{"formula": "orthorhombic EuH2 (europium(II) hydride)", "sg": "Pnma", "xc": "r2SCAN meta-GGA", "largest atomic moment [μB]": 6.60, "magnetisation [T]": 2.04, "lead of parallel spins over the best other order [meV per magnetic atom]": 14}
{"formula": "TiFe2Co", "sg": "F-43m", "xc": "r2SCAN meta-GGA", "largest atomic moment [μB]": 2.91, "magnetisation [T]": 1.20, "size of the spin polarisation at Fermi level [%]": 22, "lead of parallel spins over the best other order [meV per magnetic atom]": 145}
{"formula": "Hg6Ge3Se11", "sg": "P1", "case": "no spin", "xc": "r2SCAN meta-GGA", "density [g/cm³]": 6.52, "cohesive energy [eV/atom]": 2.35}
{"formula": "2H-cesium nickel fluoride", "case": "compare: structure", "xc": "PBE against the same structure", "energy in PBE above the lower structure in its try's report [meV per atom]": -9}
{"formula": "monoclinic K3GdF6", "sg": "P21/c", "xc": "r2SCAN meta-GGA", "remark": "the magnetic order is undecided", "largest atomic moment [μB]": 6.83, "magnetisation [T]": 0.43, "lead of parallel spins over the best other order [meV per magnetic atom]": 0.0}
{"formula": "rhombohedral RbK2Au3Bi2", "sg": "R-3m", "xc": "r²SCAN+rVV10", "volume [Å³ per atom]": 30.8}
{"formula": "orthorhombic RbRhIrF6", "sg": "Pmmm", "xc": "r2SCAN meta-GGA", "volume [Å³ per atom]": 16.6}
{"formula": "BaAgPb", "sg": "P-6m2", "xc": "r2SCAN meta-GGA", "bulk modulus [GPa]": 35}